Compound & System & Theory & Remark & Substitution energy (P taken from gaseous PH3 minus 3/2 H2, Ti returned to solid Ti) [eV] \\
\hline
Si-terminated C49-TiSi2(021) with one Ti atom 1.0 Å below the surface replaced by P & axes a < c < b, P relaxes off the site & RPBE on rescaled rev-vdW-DF2 geometries & the same calculation in rev-vdW-DF2 missed its lab check on pure metals; the real surface would probably be partly covered by its own adatoms; metastable, as the impurity lies lower away from the site & 2.67 \\